Computed values

- Pd2SnP in No. 62, (001) face, t_film = 13.6 Å: hybrid DFT (HSE06) calculated bandgap 0.00 eV
- Tl2SnF2Br3Cl in No. 8: hybrid DFT (HSE06) calculated bandgap 3.29 eV
- Ba2ZnBi2 in No. 72: HISS calculated bandgap 0.68 eV
- Pb2Mg2As2O8ClF in No. 5: hybrid DFT (HSE06) calculated bandgap 4.48 eV
- LaScRhSi2 in I-4m2: HISS calculated bandgap 0.00 eV
- Fe2Ir3Zn in No. 123, (110) face, t_film = 5.7 Å: hybrid DFT (HSE06) calculated bandgap 0.00 eV
- Sc3GeTe2 in No. 15: r²SCAN+SOC calculated bandgap 0.00 eV
- Ca4Pd2CuAgP4 in No. 44: DFT-PBEsol calculated bandgap 0.00 eV
- Sr2SbBr in I41/amd, (101) surface, 11.6 Å film: HISS+SOC calculated bandgap 1.88 eV
- IrPtGe4 in No. 141, (110) face, t_film = 4.2 Å: hybrid DFT (HSE06) calculated bandgap 0.00 eV
- HfTiMoNi in No. 216, (110) face, t_film = 8.8 Å: hybrid DFT (HSE06) calculated bandgap 0.00 eV
- MgTaIrZn in No. 216, (110) face, t_film = 17.7 Å: HISS calculated bandgap 0.00 eV
- KHSe3 in No. 2: HSEsol calculated bandgap 1.47 eV
- InGa3AlP5 in No. 44, (100) face, t_film = 3.9 Å: hybrid DFT (HSE06) calculated bandgap 2.39 eV
- PdAuAgIn in No. 119, (100) face, t_film = 4.2 Å: optPBE-vdW calculated bandgap 0.00 eV
- Ca3Hg2P4 in No. 12: hybrid DFT (HSE06) calculated bandgap 0.22 eV